Calculated properties

Within ωB97M(2)//PBE0-D3(BJ), the gas-phase reaction TaF5(thf) → TaF5 + THF (thf: tetrahydrofuran) (remark: not checked against measurements) is found to have a bond dissociation energy at 298 K (as an enthalpy) of 128.5 kJ/mol.
Within HSE06 on r2SCAN+rVV10 geometries, monolayer BN on a polar monolayer of α-In2Se3-type Ga2Se3 (√7×√7 on √3×√3 cells, rotated by 11°, the polar layer strained to fit, as the polar layer's dipole switches from away from BN to toward it) (remark: not checked against measurements) is found to have a variation of the valence band offset (VBO), taken as the edge of BN minus that of the polar layer of -1.301 eV and a shift in mean atomic-site electrostatic potential of BN with respect to that of the polar layer of 1.262 V.
Within r2SCAN+rVV10//rev-vdW-DF2, the reaction SiBr2N(CH3)2* → N(CH3)2* + SiBr2* on Si-terminated C49-TiSi2(021) (axes a < c < b) (remark: not checked against measurements) is found to have a ΔE_rxn (species adsorbed separately) of -0.50 eV.
the reaction Rh(CH3CH(CH2)CH3)F* → RhF* + CH3CH(CH2)CH3* on Al/Rh-terminated RhAl(110) was studied in harmonic transition-state theory on optB88-vdW//rev-vdW-DF2 (remark: the same calculation in rev-vdW-DF2 missed its lab check on barriers; further bonds break past the saddle), where its lg(k_fwd/s⁻¹) at 200 °C equals 5.0, its lg(k_fwd/s⁻¹) at 300 °C equals 6.4, its lg(k_fwd/s⁻¹) at 400 °C equals 7.4 and its log10 of the reverse rate constant in s⁻¹ at 300 °C, per site at unit coverages equals 12.1.
the pre-reaction complex for the gas-phase abstraction reaction RuOF4 + H → RuOF3 + HF (spin multiplicity 2) was studied in r2SCAN-D4//ωB97X-D3(BJ) (remark: not checked against measurements), where its 298 K enthalpy referenced to the isolated reactants equals 0.3 kJ/mol.
the second intermediate in the aqueous cleavage of the Ge-H bond of Ge(SiH3)F2-H (a cluster model of SiGe) by OH⁻ (3 further explicit waters, etchant at 1 mol/L, associative path; at this point: with the bond broken and a new group on the center) was studied in B3LYP-D4/C-PCM, where its Ge(central)–H(leaving) bond length equals 3.488 Å, its d(Ge–O) of the new bond equals 1.765 Å and its angle between the newly formed bond and the leaving-group bond equals 40 degrees.
Ni substitutional at the Hf site of freestanding single-layer 1T-HfS2 was studied in HSE06 hybrid DFT (remark: such values missed their lab check), where its (0/+) level relative to the valence band maximum equals 0.24 eV, its (0/+) level's depth below the conduction band minimum equals 1.94 eV, its (+1/0) transition level referenced to vacuum equals -6.81 eV, its (-/0) level relative to the valence band maximum equals 0.83 eV, its (-/0) level's depth below the conduction band minimum equals 1.36 eV and its (0/-1) transition level referenced to vacuum equals -6.23 eV.
An In atom (with a share of the trapped electrons; neighbours O at 2.09, 2.14, 2.14 and 2.47 Å; nearest metal In at 3.04 Å; 4.18 Å from the defect) at interstitial H (charge -1; as a hydroxyl; nearest metals In at 2.3 Å, In at 2.6 Å, In at 2.7 Å, In at 2.8 Å and In at 3.0 Å) in In2O3 (amorphous) was studied in r2SCAN meta-GGA (remark: a learned potential made the glass; it may ionize in a larger cell; metals trap two of the electrons, and in HSE06 such forms are almost never as stable as charge +1; includes a lasting rearrangement of the glass), where its Δn_s in the atomic sphere relative to the same atom without the defect equals 0.11.
Within DD-PBE0 on HSE06 geometries, B on Ga's site next to a vacancy of Ga in wurtzite GaN in P63mc (charge -2, spin 1/2, about C1 symmetry, nucleus: Ga with 4 N at 1.92 to 2.00 Å, 3.26 Å from the atom with the most spin) (remark: the isotropic part lacks core polarization) is found to have an isotropic hf interaction constant a of ⁶⁹Ga of -5.66 MHz and an anisotropic part (A∥ − a_iso)/2 of the ⁶⁹Ga hyperfine interaction of 0.56 MHz.
Within HSE06 (partly with r2SCAN force constants) + T-matrix and Boltzmann transport, Cl at the N position in wurtzite AlN (charge state 0, optimized geometry with off-center Cl, 1E20 defects/cc) (remark: the same calculation in r2SCAN missed its lab check; the change in the bonds probably reaches beyond the atoms calculated) is found to have an in-plane (⊥ c) lattice thermal conductivity at 300 K of 86.6 W/mK and a lattice thermal conductivity along the c axis at 300 K of 99.3 W/mK.
The reaction O-H* + Mo(MeCp)(CO)2(NO) → O-Mo(CO)2(NO)* + MeCpH (Mo(MeCp)(CO)2(NO) = dicarbonyl(methylcyclopentadienyl)(nitrosyl)molybdenum) at a full inhibitor layer of acetylacetone (enol) (bound by Hacac + OH* → C5H7O2* + H2O; 3.6 per nm²), less one molecule per cell, on a-Al2O3 with a surface OH coverage of 7.2 per nm² (1.11 nm² slab cell, gas phase at 10 Pa) was studied in transition-state theory on rev-vdW-DF2//r2SCAN+rVV10 (remark: not checked against measurements; one patch of a glass that a learned potential made; the slab has a lower form; with estimated vibrations), where its Arrhenius activation energy at 250 °C, relative to the adsorbed state equals 1.92 eV, its log10 of the forward rate constant from the adsorbed state (s⁻¹) at 250 °C equals -6.7, its log10 of the rate constant of the reverse reaction in s⁻¹ at 250 °C equals 7.8 and its lg of the reactive collision probability at the surface at 250 °C equals -20.1.
Within one-shot HSE06 on r2SCAN+rVV10 orbitals and geometries, a free-standing (-101) film of 8 cation layers cut from monoclinic (P21/c) HfO2 (with 3 H2O taken up on each face per 35 Å² cell) (remark: not checked against measurements; sensitive to the arrangement of H; the k-mesh can miss a band edge) is found to have a χ (from bulk CBM, face with higher E_vac) of 1.37 eV and an electron affinity (EA) based on the bulk conduction band edge, on the side where the vacuum level is lower of 1.30 eV.
Within RPBE//rev-vdW-DF2, the reaction HI* → H* + I* on Si-terminated HfSi(210) (axes b < c < a) (remark: the saddle is mainly another motion than the bond's breaking) is found to have an activation energy from the adsorbed reactant of 0.12 eV and an E_TS relative to the gas-phase reactant of -0.16 eV.
Within HSE06 on r2SCAN+rVV10 geometries, wurtzite-type Al0.75Sc0.25N with gallium substituted on 16.7% of the cation sites ((0001) layer, -2% biaxial strain, one quasi-random Al28Sc12Ga8N48 structure, lowest polarization-inversion path found with no constraint on the path, 48 formula units) is found to have a calculated VBM–CBM gap (at the transition state) of 4.46 eV.
An In atom (with a share of the trapped electrons; neighbours O at 2.30, 2.31, 2.53 and 2.61 Å; nearest metal In at 2.99 Å; 3.05 Å from the defect) at interstitial H (charge -1; as a hydroxyl; nearest metals Ga at 2.4 Å, In at 2.4 Å, Zn at 2.5 Å, Zn at 2.7 Å and In at 3.1 Å) in amorphous mixed oxide of indium, gallium and zinc in the atomic proportions 2:2:1 was studied in LAK on r2SCAN geometries (remark: such values missed their lab check, which had only other elements; a learned potential made the glass; metals trap two of the electrons, and in HSE06 such forms are almost never as stable as charge +1; includes a lasting rearrangement of the glass), where its quadrupole coupling constant C_Q of ¹¹⁵In equals 174 MHz and its quadrupole asymmetry parameter η equals 0.60.
Within r2SCAN meta-GGA, Zn replacing In at the I_1 fault, (0001) plane, in In1 N1 in P63mc (in the q = -1 charge state) (remark: not checked against measurements) is found to have a dopant segregation energy at the site closest to the fault plane, taken from the side of the polar fault with the lower dopant energy, negative values meaning segregation is favored of 0.089 eV and a dopant segregation energy at the most favorable site near the fault, taken from the side of the polar fault with the lower dopant energy, negative values meaning segregation is favored of 0.000 eV.